Calculated properties

[r2SCAN+rVV10//rev-vdW-DF2] solid Fe(C6H6O)(CO)3 (C6H6O has SMILES C=c1ccoc1=C), molecular solid crystallizing in P2/c, primitive cell containing 4 formula units (remark: the same calculation in rev-vdW-DF2 missed its lab check on differences between like compounds; melting and decomposition are ignored): log10 of the vapor pressure in Pa (-25 °C) = -1.5, log10 of the vapor pressure in Pa (25 °C) = 1.4, log10 of the vapor pressure in Pa (75 °C) = 3.4, sublimation temperature at a vapor pressure of 1 Torr = 314 K
[rev-vdW-DF2] solid Cd2(C7H14NS2)4 (C7H14NS2 has SMILES CC(C)N(C(=S)[S-])C(C)C), molecular crystal, space group P21/c, 2 formula units per primitive cell (remark: this method missed its lab check on differences between like compounds; melting and decomposition are ignored; this method overstates metal-organics' vapor pressures, on average over tenfold; this functional's sublimation energies depend on the pseudopotentials): log10 of the vapor pressure in Pa (25 °C) = -12.1, log10 of the vapor pressure in Pa (225 °C) = 0.3, log10 of the vapor pressure in Pa (275 °C) = 2.0, log10 of the vapor pressure in Pa (325 °C) = 3.3, sublimation temperature at a vapor pressure of 1 Torr = 554 K
[PBE0-D4//rev-vdW-DF2] solid Sr(C5Me5)2(thf)2, molecular solid crystallizing in C2/c, primitive cell containing 4 formula units (remark: the same calculation in rev-vdW-DF2 missed its lab check on differences between like compounds; melting and decomposition are ignored; this method overstates metal-organics' vapor pressures, on average over tenfold): log10 of the vapor pressure in Pa (25 °C) = -6.5, log10 of the vapor pressure in Pa (225 °C) = 3.6, log10 of the vapor pressure in Pa (275 °C) = 5.0, log10 of the vapor pressure in Pa (325 °C) = 6.1, sublimation temperature at a vapor pressure of 1 Torr = 453 K
[r2SCAN-D4//rev-vdW-DF2] solid Zn(C8H14NO)2 (C8H14NO has SMILES CC([O-])=CC(C)=NC(C)C), molecular crystal, space group Iba2, 4 formula units per primitive cell (remark: the same calculation in rev-vdW-DF2 missed its lab check on differences between like compounds; melting and decomposition are ignored; this method overstates metal-organics' vapor pressures, on average over tenfold): log10 of the vapor pressure in Pa (25 °C) = -3.6, log10 of the vapor pressure in Pa (125 °C) = 1.8, log10 of the vapor pressure in Pa (175 °C) = 3.6, log10 of the vapor pressure in Pa (225 °C) = 5.0, sublimation temperature at a vapor pressure of 1 Torr = 405 K
[r2SCAN-D4//rev-vdW-DF2] solid C2F6Te2 (SMILES FC(F)(F)[Te][Te]C(F)(F)F), molecular solid crystallizing in P21/c, primitive cell containing 4 formula units (remark: the same calculation in rev-vdW-DF2 missed its lab check on differences between like compounds; melting and decomposition are ignored): log10 of the vapor pressure in Pa (-75 °C) = -0.5, log10 of the vapor pressure in Pa (-25 °C) = 2.8, log10 of the vapor pressure in Pa (25 °C) = 5.0, sublimation temperature at a vapor pressure of 1 Torr = 236 K
[rev-vdW-DF2] solid Hf(C8H13O3)2(OiPr)2 (C8H13O3 has SMILES CC([O-])=CC(=O)OC(C)(C)C), molecular crystal, space group C2/c, 2 formula units per primitive cell (remark: this method missed its lab check on differences between like compounds; melting and decomposition are ignored; this method overstates metal-organics' vapor pressures, on average over tenfold; this functional's sublimation energies depend on the pseudopotentials): log10 of the vapor pressure in Pa (100 °C) = 0.0